DFT results

Q: What does r²SCAN give for CuCoCl3I in P1 (remark: doubtful: it includes the strain energy of another functional's geometry)?
A: The heat of formation is -0.70 eV atom⁻¹.

Q: What does PBEsol give for TlAgPtF6 in P312?
A: The heat of formation is -1.42 eV atom⁻¹.

Task: estimate the PET-OMat-S (machine-learned potential) result for HfFe4Ag in F-43m.
Answer: heat of formation -0.06 eV atom⁻¹

Q: What does PBEsol give for Ta2Co3NiSi4 in P-4m2, tetragonal?
A: The heat of formation is -0.57 eV atom⁻¹.

Task: estimate the MACE-MPA-0 (machine-learned potential) result for Sn2PSe2 in R-3m (remark: doubtful: it includes the strain energy of another functional's geometry).
Answer: heat of formation -0.20 eV atom⁻¹

Q: What does PBEsol give for Al2B4PAs5 in Cm, monoclinic?
A: The heat of formation is -0.03 eV atom⁻¹.

Task: estimate the PBEsol result for NaTi2O4 in Imm2.
Answer: heat of formation -2.77 eV atom⁻¹

Q: What does vdW-DF-cx give for LaOs2Zn2C in P4/mmm, tetragonal?
A: The heat of formation is -0.20 eV atom⁻¹.

Q: What does r²SCAN give for In7AlAs2Sb6 in Pm, monoclinic?
A: The heat of formation is -0.27 eV atom⁻¹.

Q: What does MS0 give for Bi2FeAlO6 in P4/mmm, tetragonal (remark: doubtful)?
A: The heat of formation is -1.65 eV atom⁻¹.

Q: What does PBEsol give for chalcopyrite LiInS2?
A: The heat of formation is -0.95 eV atom⁻¹.

Task: estimate the rSCAN result for SrPd2GaAl in I-4m2, tetragonal.
Answer: heat of formation -0.71 eV atom⁻¹

Q: What does PBEsol give for CoMnF6 in R-3?
A: The heat of formation is -2.12 eV atom⁻¹.

Q: What does PET-OMat-S (machine-learned potential) give for Ag4MnNiGe2S8 in Amm2, orthorhombic?
A: The heat of formation is -0.26 eV atom⁻¹.

Task: estimate the r²SCAN result for Na2MgSiS4 in I-42m.
Answer: heat of formation -1.29 eV atom⁻¹

Q: What does r²SCAN give for RuPtGe2Si2 in R-3m?
A: The heat of formation is -0.24 eV atom⁻¹.